Simulation summary

Within r2SCAN+SOC, a substitutional Al impurity at the Ge site (AlGe) in Ge1 Hf2 (space group I4/mcm) (1 in 8) is found to have a density of electronic states g(E) within roughly 0.4 eV on either side of the Fermi level of 0.453 states/eV per atom. Within r2SCAN+SOC, Al1 Rh4 Ti1 Zn2 (space group P4/mmm) is found to have a density of electronic states g(E) within roughly 0.4 eV on either side of the Fermi level of 0.240 states/eV per atom. Within r2SCAN+SOC, a neutral N interstitial defect (N_i) in Mg1 Rh1 Si2 (space group Cmcm) (32-atom cell) is found to have a density of electronic states g(E) within roughly 0.4 eV on either side of the Fermi level of 0.243 states/eV per atom. Within PBEsol, a neutral Fe vacancy (site 1 of 3) in Fe3PtAl4 (space group P4/mmm) (32-atom cell) is found to have a density of electronic states g(E) within roughly 0.4 eV on either side of the Fermi level of 0.810 states/eV per atom, a spin polarization ratio near the Fermi energy of -30.02 % and a largest on-site spin moment of 1.183 μ_B. Within HISS, a neutral O interstitial defect (O_i) in Al3 Cu1 Ni2 (space group P21/m) (24-atom cell) is found to have a density of electronic states g(E) within roughly 0.4 eV on either side of the Fermi level of 0.199 states/eV per atom. The neutral Zr self-interstitial (Zr_i) in C4 O1 Zr8 (space group P-4m2) (26-atom cell) was studied in r2SCAN+rVV10, where its density of electronic states g(E) within roughly 0.4 eV on either side of the Fermi level equals 0.525 states/eV per atom. Within HSE06, Cd3 S4 Sn1 (space group P4/mmm) is found to have a density of electronic states g(E) within roughly 0.4 eV on either side of the Fermi level of 0.063 states/eV per atom. Within r²SCAN, SrCa2LaIr (space group P2/m) is found to have a density of electronic states g(E) within roughly 0.4 eV on either side of the Fermi level of 0.698 states/eV per atom. Co3 Fe2 Ir7 (space group Cmmm) was studied in AM05, where its density of electronic states g(E) within roughly 0.4 eV on either side of the Fermi level equals 1.259 states/eV per atom, its spin polarization ratio near the Fermi energy equals -4.37 % and its largest on-site spin moment equals 2.514 μ_B. A substitutional Ta impurity at the Zr site (TaZr) (next to 8 In and 4 Zr) in Au1 In3 Zr4 (space group P4/mmm) (1 in 16) was studied in PBEsol, where its density of electronic states g(E) within roughly 0.4 eV on either side of the Fermi level equals 0.662 states/eV per atom. Within HSE06, MoRh8 (space group I4/mmm) is found to have a density of electronic states g(E) within roughly 0.4 eV on either side of the Fermi level of 0.660 states/eV per atom. Within HSE06, Al3 Cu3 Nb1 Ta1 (space group P4mm) is found to have a density of electronic states g(E) within roughly 0.4 eV on either side of the Fermi level of 0.402 states/eV per atom. Within MGGAC, a substitutional Sn impurity at the Ga site (SnGa) (site 2 of 2) in Bi1 Ga2 Sr5 (space group I4/mcm) (12.5% Sn) is found to have a density of electronic states g(E) within roughly 0.4 eV on either side of the Fermi level of 0.715 states/eV per atom. A neutral Mg vacancy (VMg) in Al3 Mg2 Ni1 (space group P63/mmc) (36-atom cell) was studied in BEEF-vdW, where its density of electronic states g(E) within roughly 0.4 eV on either side of the Fermi level equals 0.341 states/eV per atom. A substitutional Pd impurity at the Pt site (PdPt) (next to 4 Mo and 8 W) in Mo3 Pt2 W3 (space group P4mm) (1 in 8) was studied in r²SCAN, where its density of electronic states g(E) within roughly 0.4 eV on either side of the Fermi level equals 0.768 states/eV per atom. Within MS-PBEl, a neutral Ba-on-Ga antisite (BaGa) (site 2 of 5) in Ba2 Ga7 In1 (space group P-4m2) (30-atom cell) is found to have a density of electronic states g(E) within roughly 0.4 eV on either side of the Fermi level of 0.310 states/eV per atom.